1. thallium cadmium triiodide (Pnma): HSE computed band gap 2.82 eV
2. Cu7Ag (P-1): r²SCAN volume-normalized absorption cross section of a small nanosphere in water (400–700 nm) 29 μm²/μm³, volume-normalized absorption cross section of a small nanosphere in water (700–1350 nm) 1.0 μm²/μm³
3. MnFe2CuN (P4/mmm): r²SCAN saturation magnetization 1.83 T, spin polarization at the Fermi level -41 %
4. Rh2(SeO3)3 (P6_3/m): r2SCAN+SOC spin-splitting energy ΔE (VB) 0.00 meV, valence-band spin-splitting coefficient α 0.00 eV Å, conduction band spin-splitting energy 0.00 meV, spin-splitting coefficient α for conduction electrons 0.00 eV Å
5. Cu5MnF12 (C2/m): r2SCAN+U E_form -2.02 eV/atom
6. C14H13BrO4 (P-1): r2SCAN+rVV10 atomic volume 9.8 Å^3/atom
7. CaYCu2 (Amm2): r²SCAN first-neighbor distance r(Cu–Cu) 2.56 angstrom, Y–Cu nearest-neighbor distance 2.89 angstrom, Ca–Cu nearest-neighbor distance 2.98 angstrom
8. AgCu2TiS4 (I-42m): r²SCAN per-atom electron population of the occupied S(3p) states 4.8, mean energy of the filled sulfur 3p states measured from the Fermi level -3.23 eV